{"compound": "the reaction Mo(CO)2* → Mo(CO)* + CO* on Mo(321) precovered with 10.8 N per nm²", "system": "1.11 nm² cell", "method": "RPBE//rev-vdW-DF2", "remark": "the layer has a lower arrangement that the search missed; the surface itself rearranges; the layer rearranges into a higher form than its reference, and a lower one may exist; the search may have missed a lower arrangement of the layer; only an estimate, as no saddle converged", "change in apparent activation energy relative to the clean surface, both measured from the gas phase [eV]": 1.14}
{"compound": "reaction Ru(chd)(CO)3* + O* → Ru(cyclo[CH2CHCHCHCHCH])(CO)3* + OH* on Ru(0001) precovered with 7.5 O per nm²", "system": "1.59 nm² cell, chd: 1,3-cyclohexadiene", "method": "r2SCAN+rVV10//rev-vdW-DF2", "remark": "the same calculation in rev-vdW-DF2 missed its lab check on clean surfaces' barriers; the clean surface's cell may differ in width", "change in apparent activation energy relative to the clean surface, both measured from the gas phase [eV]": 1.85}
{"compound": "splitting of adsorbed O₂ into 2 adsorbed oxygen atoms on the rhodium (111) surface carrying 2.0 CH₂CHCH₂ species per square nanometer", "system": "supercell area of 1.01 nm²", "method": "rev-vdW-DF2", "remark": "this method missed its lab check on clean surfaces' barriers; the clean surface's value is doubtful", "change in apparent activation energy relative to the clean surface, both measured from the gas phase [eV]": -0.17}
{"compound": "reaction Ni(CH2CHCH2)(Cp)* → Ni(Cp)* + CH2CHCH2* on Al/Ni-terminated NiAl(110) precovered with 2.1 CH2CHCH2 per nm²", "system": "supercell area of 0.94 nm²", "method": "r2SCAN+rVV10//rev-vdW-DF2", "remark": "the same calculation in rev-vdW-DF2 missed its lab check on clean surfaces' barriers; DFT didn't follow the whole path; the clean surface's value is doubtful", "change in apparent activation energy relative to the clean surface, both measured from the gas phase [eV]": -0.30}
{"compound": "the reaction Mo(N(CH3)2)4* → Mo(N(CH3)2)3* + N(CH3)2* on Si-terminated tetragonal MoSi2(112) precovered with 15.7 Si per nm²", "system": "1.65 nm² cell", "method": "RPBE//rev-vdW-DF2", "remark": "the barrier may be too high, as the path starts above the reactants' lowest state; the search may have missed a lower arrangement of the layer; the layer is metastable; the clean surface's value is doubtful; the clean surface's cell may differ in width; it binds differently on the clean surface", "change in apparent activation energy relative to the clean surface, both measured from the gas phase [eV]": -0.69}
{"compound": "Al(C₂H₅)₃* dissociation to Al(C₂H₅)₂* and C₂H₅* on the Al-terminated θ-CuAl₂(001) surface at an acac precoverage of 2.2 nm⁻²", "system": "1.83 nm² cell, acac: acetylacetonate", "method": "r2SCAN+rVV10//rev-vdW-DF2", "remark": "the same calculation in rev-vdW-DF2 missed its lab check on clean surfaces' barriers; the layer has a lower arrangement that the search missed; the surface itself rearranges; the layer rearranges into a higher form than its reference, and a lower one may exist; only an estimate, as no saddle converged; it binds differently on the clean surface; the clean surface's cell may differ in width", "change in apparent activation energy relative to the clean surface, both measured from the gas phase [eV]": 0.82}
{"compound": "reaction Ir(MeCp)(chd)* → Ir(cyclo[CH2CHCHCHCHCH])(MeCp)* + H* on Ir(111) precovered with 7.4 O per nm²", "system": "1.61 nm² cell, chd: 1,3-cyclohexadiene", "method": "rev-vdW-DF2", "remark": "this method missed its lab check on clean surfaces' barriers", "change in apparent activation energy relative to the clean surface, both measured from the gas phase [eV]": -0.09}